Simulation summary

[rev-vdW-DF2] CH2NCH on the Al/Ir-terminated (110) surface of IrAl (remark: this method missed its lab check): formation energy taking CH4(g), NH3(g) and H2(g) as reference states = 2.69 eV
[RPBE//rev-vdW-DF2] SiN(C(CH3)(NCH3))(CH3) adsorbed on Si-terminated MnP-type RhSi(011) (axes b < a < c) (remark: the same calculation in rev-vdW-DF2 missed its lab check): ΔE_form (ref. CH4(g), NH3(g), SiH4(g), H2(g)) = 3.85 eV
[r2SCAN+rVV10//rev-vdW-DF2] CH3CH adsorbed on Si-terminated PtSi(011) (axes b < a < c) (remark: the same calculation in rev-vdW-DF2 missed its lab check): E_f (vs. CH4(g), H2(g)) = 1.53 eV
[rev-vdW-DF2] NH adsorbed on Al-terminated Al3Ta(110) (remark: this method missed its lab check): E_f (vs. NH3(g), H2(g)) = -0.91 eV
[HSE06 (relaxed in HSE06)] substitutional Cl on the O site in amorphous In-Zn-O (In:Zn = 1:2), O site, host d(O–Zn) = 1.92, 1.99, 2.08 Å and d(O–In) = 2.10 Å, E_F = E_CBM, μ = ½E(Cl2) and ½E(O2) (remark: a learned potential made the glass; not checked against measurements; one site in one model; the ion has left its site, so it's more like an interstitial near a neutral vacancy; in a larger cell the conduction band may take its electrons): formation energy in charge state -1 = 4.30 eV
[rev-vdW-DF2] SiH2Cl surface species on the silicon termination of C54-TiSi2(111) with CH3CH(CH3)O preadsorbed at an areal density of 4.4 nm⁻², surface cell area 1.36 nm² (remark: this method missed its lab check on clean surfaces; the surface itself rearranges; the layer has a lower arrangement that the search missed; the search may have missed a lower arrangement of the layer): formation energy taking SiH4(g), HCl(g) and H2(g) as reference states = -0.19 eV, adsorption energy relative to that on the clean surface (positive = destabilized) = 1.15 eV
[rev-vdW-DF2] CHCHNH on the Al/Ni-terminated (110) surface of NiAl (remark: this method missed its lab check): formation energy taking CH4(g), NH3(g) and H2(g) as reference states = 2.30 eV
[rev-vdW-DF2] CH3CH(CH3)NC(CH3)NC(CH2)CH3 on the Co/Si-terminated (100) surface of CoSi (remark: this method missed its lab check): formation energy taking CH4(g), NH3(g) and H2(g) as reference states = 5.08 eV
[HISS] one extra H2O molecule (intact or dissociated into two OH groups) in amorphous In-Ga-Zn-O (In:Ga:Zn = 1:1:4), at a site beside a void where it rests at charge 0 as two hydroxyls, with O bonded to Ga at 1.88 Å, Zn at 2.04 Å, Zn at 2.30 Å, and O bonded to Zn at 1.93 Å, Zn at 1.99 Å, Fermi level at the conduction band minimum, against water vapour (remark: a learned potential made the glass; not checked against measurements, and a related check on crystals missed; without dispersion; one site in one model): formation energy in charge state 0 = -0.88 eV
[optB88-vdW//rev-vdW-DF2] CH2N adsorbate on Ru/Si-terminated RuSi(110) in the CsCl structure (remark: the same calculation in rev-vdW-DF2 missed its lab check): formation energy taking CH4(g), NH3(g) and H2(g) as reference states = 1.03 eV
[HSE06 (relaxed in HSE06)] interstitial O in amorphous In-Ga oxide (In:Ga = 1:2), at a site where it rests at charge 0 as a peroxide ion, with O bonded to Ga at 1.83 Å, In at 2.26 Å, and O bonded to In at 2.14 Å, In at 2.45 Å, Fermi level at the conduction band minimum, against ½O2 (remark: a learned potential made the glass; not checked against measurements, and a related check on crystals missed; one site in one model; includes a lasting rearrangement of the glass): formation energy in charge state -1 = 0.08 eV, formation energy in charge state -2 = -1.43 eV
[HSE] interstitial H near the interface of HfO2/SiO2 on Si(110), 2.7 Å into the amorphous SiO2 from interface 3, the second interface of SiO2 with HfO2, bonded to 1 O at charge +1, bonded to 2 Hf at charge -1, Fermi level at the VBM of Si, against H2 molecules (remark: one site in one model; not checked against measurements): defect formation energy in charge state 0 = 2.28 eV
[RPBE//rev-vdW-DF2] Rh(cod)Cp adsorbed on Rh(111) precovered with 3.8 NH per nm², 1.57 nm² cell, cod: 1,5-cyclooctadiene (remark: the same calculation in rev-vdW-DF2 missed its lab check on clean surfaces): formation energy (against Rh(cod)Cp(g)) = 0.29 eV
[r²SCAN] substitutional N on the O site in amorphous In-Zn-O (In:Zn = 2:1), for E_F at the conduction band minimum and ½N2 and ½O2 reservoirs, at the oxygen site formerly bound to indium at 2.09, 2.09 and 2.12 Å (remark: a learned potential made the glass; not checked against measurements, and a related check on crystals missed; a single hole may be bound too weakly; one site in one model): formation energy in charge state 0 = 4.55 eV
[rev-vdW-DF2] Ti(NH3)Br3 on the N/Ti-terminated (100) surface of TiN (remark: this method missed its lab check): ΔE_f [Ti(s), HBr(g), NH3(g), H2(g) reference] = -7.24 eV
[r2SCAN+rVV10//rev-vdW-DF2] Ru(CH3CH) adsorbed on the Ru (0001) facet (remark: the same calculation in rev-vdW-DF2 missed its lab check): formation energy w.r.t. Ru(s) + CH4(g) + H2(g) = 2.49 eV